r²SCAN run on Y6GaAs2Se3 (C2/m) finished: mean net atomic charge of Y from Bader analysis = 1.75 e, mean net atomic charge of Ga from Bader analysis = -2.07 e, mean net atomic charge of As from Bader analysis = -1.94 e, mean net atomic charge of Se from Bader analysis = -1.52 e
r2SCAN+rVV10 run on C4H16Ga2MnN4S4 (C2/c) finished: formation enthalpy = -0.39 eV/atom
r²SCAN run on ZnGaAlSe4 (I-4) finished: theoretical direct band gap = 2.26 eV
r²SCAN run on YMgRh (P-62m) finished: unscreened intraband plasma energy = 3.41 eV, minimum principal-axis bare plasma energy ħω_p,min = 3.35 eV, lowest plasmon energy = 11.74 eV, −Re(ε)/Im(ε) at a wavelength of 633 nm = 0.20, absorptance averaged over the solar spectrum in the opaque limit = 38 %, daylight transmittance of a 10 nm film = 23 %
r²SCAN run on Hf2GaAl6 (C2/m) finished: width of the energy range where the principal components of Re ε differ in sign = 0.00 eV, absorptive part ε2 of the interband dielectric function averaged from 800 to 2500 nm = 45
r²SCAN run on Sc3Ni2Al4 (P-6) finished: DOS at EF = 0.30 per eV per atom
r2SCAN+U run on LaMgFe2O6 (P1) finished: occupation n_2p per O atom = 5.0, mean energy of the filled oxygen 2p states measured from the valence band edge = -2.79 eV
HSE run on KScSnBr6 (P-31c) finished: theoretical direct band gap = 3.68 eV, theoretical band gap including spin-orbit coupling = 3.62 eV, theoretical minimum direct band gap with spin-orbit coupling = 3.62 eV
r2SCAN+U run on Zn4MnO5 (P3m1) finished: shear modulus of elasticity = 37.7 GPa, Young's modulus E = 104 GPa, lateral contraction ratio ν = 0.38, D_calc = 5.44 g/cm^3, hydrostatic bulk modulus = 142 GPa, universal elastic anisotropy index = 0.14
r²SCAN run on Hf2CoNi (Fm-3m) finished: Hf 5d contribution to N(EF) in states per eV per Hf atom = 0.70, Co 3d contribution to N(EF) in states per eV per Co atom = 0.30, Ni 3d contribution to N(EF) in states per eV per Ni atom = 0.63
r2SCAN+U run on orthorhombic perovskite SmFeO3 (remark: 4f levels left out) finished: formation energy relative to the convex hull = 0.0 meV/atom, D_calc = 7.22 g/cm^3, total mag. moment w/o 4f contribution = 0.00 μB per formula unit [expt.: density = 7.257 g/cm³ (perovskite, from unit-cell volume)]
r2SCAN+rVV10 run on Cs3Tl2Te4 (C2/c) finished: mean net atomic charge of Cs from Bader analysis = 0.78 e, mean net atomic charge of Tl from Bader analysis = 0.39 e, mean net atomic charge of Te from Bader analysis = -0.78 e
r²SCAN run on Li3As11 (Cm) finished: hole effective mass at 11 degrees from the direction perpendicular to the ab plane = 0.46 m_e, hole band mass in a direction inclined at 11° to [100] = 0.72 m_e, hole effective mass along b = 0.98 m_e
r²SCAN run on KAgSO4 (P31c) finished: sulfur electric field gradient (Vzz) = -0.53 ×10²¹ V/m², S quadrupolar asymmetry parameter ηQ = 0.00, unsigned quadrupole coupling constant (QCC) of S = 0.891 MHz, highest nuclear quadrupole resonance frequency of sulfur = 0.445 MHz
r2SCAN+U+rVV10 run on Fr4CoO4 (C2/m) finished: closest Co–O contact distance = 1.80 Å, closest Fr–O contact distance = 2.93 Å
r2SCAN+U run on TlSnVF6 (P1) finished: electron band mass = 29.00 m_e